Formula & Space group & System & Theory & Remark & Result & experiment \\
\hline
In₂Ga₂PAs₃ & R3m & substitutional mercury impurity at the indium site (next to 3 As and 1 P), 1 in every 8 substituted & PBEsol & doubtful: the moment doesn't fit the electron count, so bands are partly filled on this k-mesh & net spin moment of the cell 0.569 μB; largest spin moment on one atom 0.055 μB & - \\
Al3BiAsSb & P3m1 & Pb substituting for Al (next to 1 As and 3 Sb), 1 in 12 & PBEsol+D3(BJ) & doubtful & net spin moment of the cell 0.214 μB; largest spin moment on one atom 0.021 μB & - \\
H₂MnO₂ & - & neutral oxygen vacancy in a sheet, 35-atom simulation cell & RPBE & not the ground state; doubtful & electron affinity 1.02 eV & - \\
Ta3WMo3 & R3m & under -2.25% of biaxial strain in the (0001) plane & PBEsol & - & density of states within about 0.4 eV of the Fermi level 0.490 states/eV per atom & - \\
4H-silicon carbide(101̄0) surface & - & 8.0 Å thick hydrogen-passivated film & PBEsol & - & calculated smallest direct gap 2.628 eV & bulk SiC (cubic, F-43m): smallest direct gap = 6.0 eV (300 K) \\
monoclinic molybdenum ditelluride & - & atomically thin sheet, 1L & PET-OMat-S (machine-learned potential) & doubtful: it includes the strain energy of another functional's geometry & energy of formation -0.26 eV/atom & - \\
β-germanium nitride(0001) surface & - & 6.2 Å slab & PBE0@PBE & - & calculated band gap 3.04 eV & - \\
bromargyrite (silver bromide) & - & substitutional magnesium impurity at the silver site, 1 in every 16 substituted & PBE+D3(BJ) & doubtful: it includes the strain energy of another functional's geometry & substitution energy -1.44 eV & - \\
Co & - & (111) film, about 8 Å thick & MS2 & - & work function 4.93 eV & - \\
diaspore (HAlO₂) & - & (110) surface, 6.9 Å slab & r2SCAN+rVV10 & - & calculated band gap 3.73 eV & - \\
α-titanium trichloride & R3̄ & atomically thin sheet, thickness of 3 layers & LDA & - & density of states within about 0.2 eV of the Fermi level 0.688 states/eV per atom; spin polarisation near the Fermi level 96.27 %; largest spin moment on one atom 0.841 μB & - \\
gallium antimonide & Cmc2₁ & substitutional tin impurity at the antimony site, 25% Sn doping, -1% biaxial strain in the (101̄0) plane & PBEsol & - & lattice constant a 4.264 Å; lattice constant b 7.482 Å; lattice constant c 7.026 Å; mean distance from the doped site to its 4 nearest neighbours 2.633 Å; change in volume per atom -0.391 % & - \\